| formula | symmetry | case | functional | maximum distance from Pb to its first-shell neighbors [Å] | εzz (z normal to the (010) plane) [%] |
|---|---|---|---|---|---|
| Ag2PbBr4 | C2/m | +0.75% biaxial strain in the (010) plane | PBEsol | 3.028 | -0.692 |